{"formula": "reaction 6 AlH3(N(CH3)3)(g) + 1/2 [ScBr3]2(g) → Al3Sc(s) + 3 AlBr(g) + 6 N(CH3)3(g) + 9 H2(g)", "xc": "ωB97M(2) with measured sublimation enthalpies and rev-vdW-DF2's formation energy of the solid", "remark": "the same calculation in ωB97M-V missed its lab check", "ΔHr at 298 K [eV]": 5.44}
{"formula": "bare Ru(0001)", "case": "tetrakis(dimethylamido)hafnium adsorbed on a full inhibitor layer of pivalic acid (bound by tBuCOOH → C5H9O2* + ½ H2; 3.8 per nm²), less one molecule per cell,, 1.57 nm² cell", "xc": "r²SCAN+rVV10", "shortest distance from the molecule's Hf to an inhibitor's H [Å]": 2.85, "z-position of the precursor Hf relative to the top heavy atom of the undisturbed layer [Å]": 1.2, "net QTAIM (Bader) charge of the adsorbed species [e]": 0.01}
{"formula": "O vacancy holding one H in amorphous Ga-Zn oxide (Ga:Zn = 1:5)", "case": "EF = EC, with ½O2 and ½H2 as reference states", "xc": "DFT-r2SCAN", "remark": "a learned potential made the glass; not checked against measurements", "site-to-site variation (standard deviation) of ΔHf for the defect with charge +1 [eV]": 0.42}
{"formula": "amorphous InGaZnO4 of low density (5.53 g/cm³)", "case": "O atom (neighbours Ga at 1.85 Å (which has 4 O), Ga at 1.86 Å (4 O), In at 2.21 Å (5 O); 2.96 Å from the defect) at an O vacancy holding one H (charge +1; as H on metal; the missing O was bonded to 2 In and 1 Ga; nearest metals Ga at 2.0 Å, In at 2.1 Å, In at 2.7 Å, Ga at 3.0 Å and Zn at 3.3 Å)", "xc": "DFT-r2SCAN", "remark": "such values missed their lab check; a learned potential made the glass", "¹⁷O quadrupolar coupling constant C_Q [MHz]": 4.69, "asymmetry parameter of the nuclear quadrupole interaction": 0.67}